First-principles data

At the r2SCAN meta-GGA level, Li2MnTeO6 (space group No. 5) shows a maximum atom-resolved spin moment of 2.622 Bohr magnetons. At the HSE06 hybrid DFT level, the point defect Si_As in AsOF (space group No. 9) (1 in 12) (remark: doubtful: differences from other cells or methods may come from unequal k-meshes, smearings or other settings) shows a maximum atom-resolved spin moment of 0.145 Bohr magnetons. According to DFT (PBEsol), the point defect Cu_Pd in Cs2PbPdCl6 (space group No. 225) (1 in 4) has a maximum atom-resolved spin moment of 0.109 Bohr magnetons. According to r²SCAN+rVV10, V3SnO8 (space group P1) has a maximum atom-resolved spin moment of 0.977 Bohr magnetons. According to r2SCAN meta-GGA, a neutral Ti-on-Co antisite (4-fold site) in Co2TiO4 (space group Imma) (28-atom cell) (remark: not the ground state) has a maximum atom-resolved spin moment of 2.551 Bohr magnetons. According to HSE06 hybrid DFT, TaFePt14 (space group P4/mmm) has a maximum atom-resolved spin moment of 3.830 Bohr magnetons. At the HSE06 hybrid DFT level, the (110) surface of HfV2O6 (space group C2/m) (12.9 Å film) shows a maximum atom-resolved spin moment of 0.803 Bohr magnetons. At the v2-sregTM level, the point defect Er_Cr in C40 CrSi2 (space group No. 180) (1 in 9) shows a maximum atom-resolved spin moment of 2.945 Bohr magnetons. At the optB88-vdW level, MoBiF6 (space group R-3) shows a maximum atom-resolved spin moment of 2.598 Bohr magnetons. At the r²SCAN+rVV10 level, a sheet of CdMn2Br6 (space group No. 12) (1 layer) shows a maximum atom-resolved spin moment of 4.520 Bohr magnetons. At the r2SCAN meta-GGA level, the point defect Nb_Si in Si2CN4 (space group No. 7) (1 in 8) (remark: doubtful) shows a maximum atom-resolved spin moment of 0.499 Bohr magnetons. At the r²SCAN+D3(BJ) level, the point defect v_O^× (next to 1 Al) in Sr4MoAlO8 (space group No. 65) (28-atom cell) (remark: doubtful: differences from other cells or methods may come from unequal k-meshes, smearings or other settings) shows a maximum atom-resolved spin moment of 1.147 Bohr magnetons. At the r2SCAN meta-GGA level, the point defect Cr_Ge (site 2 of 2) in α-Ge3N4 (1 in 12) (remark: doubtful: two programs disagree under PBEsol) shows a maximum atom-resolved spin moment of 1.633 Bohr magnetons. At the DFT (PBEsol) level, the point defect v_Ga^× (site 6 of 6) in Ga6AlSb7 (space group No. 8) (42-atom cell) shows a maximum atom-resolved spin moment of 0.085 Bohr magnetons. At the HSE03 level, the VSiO3(001) surface (space group No. 15) (9.9 Å film) (remark: not the ground state) shows a maximum atom-resolved spin moment of 2.404 Bohr magnetons. According to SCAN+rVV10, a neutral Ti vacancy (site 2 of 2) in HfTi2SiO8 (space group Imm2) (48-atom cell) (remark: doubtful: the cell's symmetry or starting geometry may have kept it from a lower structure) has a maximum atom-resolved spin moment of 0.544 Bohr magnetons.